Simulation summary

[r²SCAN] hexagonal Au₂InGa₂ (10-10) surface in P6₃/mmc, top layer a half layer of In, then AuGa: surface energy = 0.81 J/m²
[r²SCAN] CaPtF6 in R-3, (01-12) surface, ending in F over 2 F: surface energy = 0.38 J/m²
[r²SCAN] cubic HfTaCr₄ (110) surface in F-43m, top layer a half layer of Cr, then HfTaCr₂: surface energy = 3.35 J/m²
[r2SCAN+rVV10] triclinic C₂₀H₂₈N₄NiO₁₄ (1-10) surface in P-1, top layer H, then H₂N (out of CH₄ON), 2 C (out of C₄H), C₂H (out of C₄H), CH₂O (out of CH₄ON), HO and N: surface energy = 0.25 J/m²
[r²SCAN] alpha-cesium bifluoride (101) surface, top layer a half layer of Cs, then F: surface energy = 0.23 J/m²
[r2SCAN+U] tetragonal ZnMn₂F₆ (001) surface in P4₂/mnm, top layer a half layer of ZnF₂, then MnF₂: surface energy = 0.79 J/m²
[r²SCAN] rhombohedral MgHfN₂ (10-17) surface in R-3m, top layer a half layer of Mg, then N: surface energy = 1.78 J/m²
[r²SCAN] KBaPO4 in Pnma, (100) surface, ending in Ba over O: surface energy = 0.73 J/m²
[r²SCAN] orthorhombic GaAl₃N₄ (010) surface in Pmn2₁, top layer GaAlN₂, then Al₂N₂: surface energy = 2.18 J/m²
[r2SCAN+rVV10] triclinic K₃Os(SO₂)(CN)₄·H₂O (010) surface in P-1, top layer H, then OH (out of ONH), N (out of ONH) and KC: surface energy = 0.22 J/m²
[r²SCAN] orthorhombic GdNiAl₂ (100) surface in Cmcm, top layer GdNiAl₂, then GdNiAl₂: surface energy = 1.73 J/m²
[r²SCAN] NbPd3Zn2 in P4/mmm, (100) surface, ending in half a plane of Pd over NbZn2: surface energy = 1.98 J/m²
[r²SCAN] Ca3MoO6 in R-3, (01-12) surface, ending in CaO2 over Ca: surface energy = 1.05 J/m²
[r²SCAN] Mn3InC in Pm-3m, (111) surface, ending in half a plane of C over Mn3In: surface energy = 1.64 J/m²
[r²SCAN] hexagonal nickel antimonide (10-10) surface, top layer Sb, then 2 Ni: surface energy = 0.88 J/m²
[r²SCAN] Sc3ZrN4 in Cmmm, (201) surface, ending in Sc3ZrN4 over Sc3ZrN4: surface energy = 1.44 J/m²
[r2SCAN+rVV10] orthorhombic Ba₃InP₃ (101) surface in Pnma, top layer Ba (out of Ba₂P), then BaP (out of Ba₂P) and P: surface energy = 0.63 J/m²
[r²SCAN] monoclinic Ba₂RuF₈ (110) surface in C2/m, top layer F, then Ba: surface energy = 0.46 J/m²
[r²SCAN] chalcopyrite beryllium silicon nitride (101) surface, top layer a half layer of N, then Be, N and Si: surface energy = 4.05 J/m²
[r²SCAN] Al2Ge2O7 in P21/c, (001) surface, ending in half a plane of O over O: surface energy = 0.91 J/m²
[r2SCAN+rVV10] cubic Ca₃PI₃ (310) surface in I4₁32, top layer a half layer of Ca₂P₂I₂, then Ca: surface energy = 0.47 J/m²
[r²SCAN] YScPd in Pnma, (100) surface, ending in Y over Sc: surface energy = 1.35 J/m²
[r²SCAN] orthorhombic LiSrBS₃ (100) surface in Pnma, top layer a half layer of Li, then S: surface energy = 0.47 J/m²
[r2SCAN+rVV10] Ba2PdAs2 in C2/m, (20-1) surface, ending in As over Ba: surface energy = 0.64 J/m²